First-principles data

Task: estimate the PBEsol+DMFT result for alpha-Ti₂O₃.
Answer: maximum PM-phase persistent d-shell moment 0.170 μB and largest instantaneous d-shell magnetic moment 1.330 μB